DFT (r2SCAN) run on Ca3MoN4 (No. 31) finished: elastic shear modulus = 31 GPa, E = 82 GPa